Simulation summary

compound; space group; theory; shear elastic modulus [GPa]; Young's modulus (Y) [GPa]
laurionite-type strontium hydroxide iodide; -; DFT (r2SCAN); 13; 33
rhombohedral Sr2Pd3In; R-3m, #166; DFT (r2SCAN); 28; 75
monoclinic YNb2O6; C2/m, #12; DFT (r2SCAN); 58; 151
ZnMn2Te4; Fd-3m; DFT (r2SCAN); 16; 43
tetragonal Ir2HfIn; I4/mmm, #139; DFT (r2SCAN); 106; 274
monoclinic Na2CeMnO4; P2/m, #10; r²SCAN+U; 46; 118
monoclinic Tl2Zn3F8; C2/m, #12; r²SCAN+rVV10; 11; 31
Pd2SnBi; Pmmn; r²SCAN+rVV10; 26; 73
triclinic Ni3ZnSi2; P1, #1; DFT (r2SCAN); 78; 205
monoclinic Mg8Cd16Zn7MoSe32; C2, #5; r²SCAN+rVV10; 17; 45
orthorhombic ErZr3Ir2; Pmc2_1, #26; DFT (r2SCAN); 35; 95
tetragonal Ba2MoO4; I4/mmm, #139; r²SCAN+rVV10; 61; 157
orthorhombic CuGeAsS; Pca2_1, #29; r²SCAN+rVV10; 39; 102
Ca4Ti4O11; P1; r²SCAN+U; 82; 209
trigonal Hf6CN2; P-31m, #162; DFT (r2SCAN); 82; 212
Fe4Ga13; C2/m; DFT (r2SCAN); 50; 125